N12 run on Ga2AlB2P5 (Cm) finished: computed largest spacing between adjacent energy levels near the Fermi level = 0.973 eV, computed E_LUMO − E_HOMO = 0.973 eV
DFT-r2SCAN run on O2 Si1 (#72), point defect Zn_Si (site 2 of 2), substitution level 1/12 finished: computed largest spacing between adjacent energy levels near the Fermi level = 5.396 eV, computed E_LUMO − E_HOMO = 0.370 eV [experiment: undoped O2 Si1 (quartz, P3121): band gap 9.0 eV (approximate)]